Simulation summary

Compound	Symmetry	System	Method	Remark	Result
orthorhombic Bi2CaO9Ta2	-	Mn substitutional on Ta (Mn_{Ta})	r²SCAN with HSE06 band edges	further charges may be stable	(−2/−3) charge transition level below the CBM 1.09 eV
O8P2W	C2/m	S substitutional on O (S_{O}), Wyckoff site 4i, x = 0.01, y = 0, z = 0.76	r²SCAN+rVV10 with HSE06 band edges	further charges may be stable	(+4/0) charge transition level below the CBM 2.27 eV
Ga3N3OZn	P1	F substitutional on O (F_{O}), 1a (0.48, 0.48, 0.7)	r²SCAN with HSE06 band edges	-	(+1/0) charge transition level below the CBM 0.03 eV
ordered In0.125Ga0.875As	F-43m	Si substitutional on Ga (Si_{Ga}), 24g (0.0, 0.25, 0.25)	r²SCAN with HSE06 band edges	further charges may be stable	(+1/0) charge transition level below the CBM 0.00 eV
M-fergusonite LuNbO4	-	vacancy on the Lu sublattice (V_{Lu})	r²SCAN with HSE06 band edges	further charges may be stable	(−1/−3) charge transition level below the CBM 3.90 eV
MgB2C2	Cmce	Al on Mg's site, site 8d at 0.15 0 0	HSE	-	(+1/0) charge transition level below the CBM 0.05 eV
GaInO4Zn	R3m	interstitial H (H_{i})	r²SCAN with HSE06 band edges	-	(+1/0) charge transition level below the CBM 0.03 eV
ordered Ga0.5Al0.5Sb	P-4m2	Si substitutional on Al (Si_{Al})	HSE	-	(+1/0) charge transition level below the CBM 0.01 eV
O3W	P21/c	F substitutional on O (F_{O}), site multiplicity 4, Wyckoff letter e, coordinates 0.04 0.54 0.28	r²SCAN with HSE06 band edges	-	(+1/0) charge transition level below the CBM 0.02 eV
alpha-TiNBr	Pmmn	interstitial H	r²SCAN+rVV10 with HSE06 band edges	-	(+1/0) charge transition level below the CBM 0.01 eV
tetragonal BaO3Ti	P4mm	Si substitutional on O (Si_{O}), on the 1b lattice site at 0.5, 0.5, 0.04	r²SCAN with HSE06 band edges	further charges may be stable; By its imaginary polar vibration the perfect crystal would distort at 0 K, and these numbers are for the undistorted form	(+1/0) charge transition level below the CBM 0.00 eV
GeHg2O4	Fddd	La substitutional on Hg (La_{Hg})	r²SCAN+rVV10 with HSE06 band edges	-	(+1/0) charge transition level below the CBM 0.04 eV
rutile O2Sn	-	interstitial Mg (Mg_{i})	HSE	further charges may be stable	(+2/+1) charge transition level below the CBM 0.10 eV; (+1/0) charge transition level below the CBM 0.03 eV
baddeleyite-type NNbO	-	interstitial H (H_{i})	r²SCAN with HSE06 band edges	-	(+1/0) charge transition level below the CBM 0.02 eV; (0/−1) charge transition level above the VBM 2.75 eV; (0/−1) charge transition level below the CBM 0.01 eV